r²SCAN+SOC predicts that a (001)-oriented surface of Pt-Au-Cu compound PtAu5Cu6 (Immm) (11.8 Å thick film) has a workfunction of 4.81 eV.
r2SCAN predicts that the Ti5CN4(110) surface (I4/mmm) (8.4 Å thick film) has a workfunction of 2.94 eV.
HSE06 gives the (100) surface of La4CoBi2 (I4/mmm) (12.4 Å film) a workfunction of 2.89 eV.
HSE06 predicts that the (110) surface of AgZn2Ga (P4/mmm) (4.8 Å film) (remark: doubtful) has a workfunction of 4.38 eV.
HSEsol predicts that the (110) surface of Mg5Hf3 (P4/mmm) (4.4 Å film) has a workfunction of 3.50 eV.
PBEsol predicts that the (100) surface of MnFeHfSi2 (I-4m2) (5.5 Å film) has a workfunction of 4.48 eV.
HSE06 gives a (101)-oriented surface of tantalum ruthenium silicide (TaRu5Si4) (P4/mmm) (11.4 Å thick film) a workfunction of 4.41 eV.
r²SCAN+D4 predicts that the In6N3PAs2(10-10) surface (P31m) (17.3 Å thick film) (remark: doubtful) has a workfunction of 4.63 eV.
PBEsol predicts that a neutral vacant S site (Va_S) (site 1 of 3) in a sheet of platinum niobium sulfide (PtNb2S6) (calculated in a cell of 27 atoms) has a workfunction of 5.42 eV.
HSE06 gives a (001)-oriented surface of manganese vanadium sulfide (Mn2VS4) (C2/m) (15.6 Å thick film) (remark: doubtful) a workfunction of 5.58 eV.
HSE06 gives the Zr4CN3(110) surface (P4/mmm) (4.6 Å thick film) a workfunction of 2.31 eV.
r2SCAN predicts that the (110) surface of CoNiCuAl (F-43m) (4.0 Å film) (remark: doubtful) has a workfunction of 4.61 eV.
HISS predicts that the (10-10) surface of RhPdO2 (R-3m) (5.2 Å film) has a workfunction of 5.30 eV.
HSE06 gives a (10-11)-oriented surface of yttrium chromium germanide (YCr6Ge6) (P6/mmm) (3.9 Å thick film) a workfunction of 4.67 eV.
r2SCAN predicts that a neutral vacant Se site (Va_Se) (next to 2 Hf and 1 Zr) in a sheet of hafnium zirconium selenide (Hf2ZrSe6) (calculated in a cell of 27 atoms) has a workfunction of 4.78 eV.
MS-PBEl gives the (0001) surface of Cu3In (P63/mmc) (8.6 Å film) a workfunction of 4.51 eV.